Formula & Symmetry & Case & Functional & Remark & Result \\
\hline
monoclinic Pt2Se3Te & No. 11 & nanosheet, thickness of 3 layers & DFT-LDA & - & density of states within about 0.2 eV of the Fermi level 0.282 states/eV per atom \\
tetragonal Sr2Ca2Bi2S (100) & No. 139 & t_film = 12.9 Å & DFT (r2SCAN) & - & electron affinity 2.94 eV \\
trigonal silicon carbide & No. 156 & B(C) (site 5 of 5), sublattice concentration 1/20 & DFT (r2SCAN) & - & lattice constant a 3.085 Å; lattice constant c 12.68 Å; mean distance from the doped site to its 4 nearest neighbours 1.947 Å; change in volume per atom 1.139 % \\
tetragonal Y2Pt9Sb & No. 123 & Zr(Y), sublattice concentration 1/4 & TM & - & density of states within about 0.4 eV of the Fermi level 0.448 states/eV per atom \\
RhCu5Al6 & Cmmm & - & r2SCAN+D3(BJ)-ATM+SOC & - & volume 12.8 Å³/atom \\
orthorhombic K3Ag2F7 & No. 68 & Au(Ag), sublattice concentration 1/4 & DFT (r2SCAN) & doubtful: the average over energy may be far from the value at the Fermi level itself, and can even change the other way & density of states within about 0.4 eV of the Fermi level 0.231 states/eV per atom \\
monoclinic Sc6Te3SeS2 (010) & No. 12 & t_film = 5.8 Å & v2-sregTM & - & density of states within about 0.2 eV of the Fermi level 0.716 states/eV per atom \\
AuCuSn2 & P1 & neutral Sn interstitial, 24-atom cell & DFT (r2SCAN) & - & largest shift of a host atom 2.596 Å \\
celestine (strontium sulfate) & - & Se(S), with 12.5% selenium & hybrid DFT (HSE06) & - & calculated widest gap near the Fermi level 7.125 eV; calculated gap between filled and empty levels 7.125 eV \\
monoclinic ScIn7N8 & No. 12 & - & hybrid DFT (HSE06) & - & calculated widest gap near the Fermi level 1.315 eV; calculated gap between filled and empty levels 1.315 eV \\
Sr2Zn3SnGe4 & P-4m2 & neutral Zn-on-Ge antisite (site 1 of 3), 30-atom cell, from the pure elements & DFT-LDA & doubtful: it includes the strain energy of another functional's geometry & defect formation energy 0.45 eV \\
rhombohedral GeBi2S2Te2 & No. 160 & Pb(Bi) (site 1 of 2), sublattice concentration 1/8 & r2SCAN+rVV10 & - & lattice constant a 4.111 Å; lattice constant c 40.15 Å; mean distance from the doped site to its 6 nearest neighbours 3.054 Å; change in volume per atom -0.895 % \\
monoclinic PbCdBr2I2 & No. 12 & nanosheet, thickness of 2 layers & rVV10 & - & ionization energy 6.53 eV \\
monoclinic IrSiTe (010) & No. 14 & t_film = 9.4 Å & DFT-LDA & - & ionization energy 5.06 eV \\
Y2SnC & R-3m & neutral H interstitial, 28-atom cell, from the pure elements & SCAN+rVV10 & doubtful: it includes the strain energy of another functional's geometry & defect formation energy -0.32 eV \\
rhombohedral Mo3Co3Al2 (10-10) & No. 155 & t_film = 10.0 Å & DFT (PBEsol) & - & calculated band gap 0.00 eV \\